Computed values

MoP (space group P-6m2), Ga diffusion via vacancies, substitutional on the Mo site, paired with V_Mo / r2SCAN meta-GGA (remark: a structure wasn't relaxed in its final electronic state) / net Bader charge of the Ga atom in the transition state 0.74 e / local magnetic moment on Ga in the transition state 0 Bohr magnetons / defect relaxation volume in the saddle-point configuration 8.5 Å^3 / shortest Ga-P interatomic distance at the saddle point 2.37 angstrom / shortest Ga-Mo interatomic distance at the saddle point 2.81 angstrom
zinc-blende GaAs (space group F-43m), N on As's site next to a vacancy of As, charge +3 / r2SCAN meta-GGA / Bader charge on a single Ga atom at 4.8 Å from the defect centre 0.62 e / mean Bader charge per atom for 4 As atoms lying 5.2 Å from the defect center -0.67 e / Bader charge on a single As atom at 5.9 Å from the defect centre -0.65 e
GaN, Be substituting for Ga adjacent to O substituting for N (Be_Ga–O_N), charge 0, atom: Ga with 3 N at 1.92 to 1.94 Å and 1 O at 1.95 Å, 2.0 Å from the defect / r2SCAN meta-GGA / QTAIM atomic charge of Ga in the ground state 1.66 e / change in Ga Bader charge relative to the perfect crystal 0.05 e
GaP, Mg substituting for Ga adjacent to Si substituting for Ga (Mg_Ga–Si_Ga), net charge 0 e / r2SCAN meta-GGA / mean Bader charge per atom for 2 Ga atoms lying 5.1 Å from the defect center 0.80 e / Bader charge on a single Ga atom at 5.8 Å from the defect centre 0.80 e
AlN, Ga substituting for Al adjacent to Ga substituting for Al (Ga_Al–Ga_Al), charge 0, atom: Ga with 4 N at 1.94 to 1.95 Å, part of the defect / r2SCAN meta-GGA / QTAIM atomic charge of Ga in the ground state 1.60 e
β-Ga2O3, Ti substituting for Ga adjacent to an O self-interstitial (Ti_Ga–O_i), charge +1, on the Ga site with 6 O at 1.94 to 2.07 Å and the O site with 3 Ga at 1.84 to 1.94 Å, atom: Ga with 5 O at 1.81 to 2.08 Å, 2.1 Å from the defect / r2SCAN meta-GGA / QTAIM atomic charge of Ga in the ground state 1.95 e / change in Ga Bader charge relative to the perfect crystal 0.04 e
RuSi (space group Pm-3m), Ga diffusion via vacancies, substitutional on the Si site, paired with V_Si / r2SCAN meta-GGA / net Bader charge of the Ga atom in the transition state 0.58 e / local magnetic moment on Ga in the transition state 0 Bohr magnetons / defect relaxation volume in the saddle-point configuration 2.0 Å^3 / shortest Ga-Ru interatomic distance at the saddle point 2.29 angstrom
MgO, Ga substituting for Mg adjacent to Ga substituting for Mg (Ga_Mg–Ga_Mg), charge 0, atom: Ga with 6 O at 2.00 to 2.09 Å, part of the defect / r2SCAN meta-GGA / QTAIM atomic charge of Ga in the ground state 1.90 e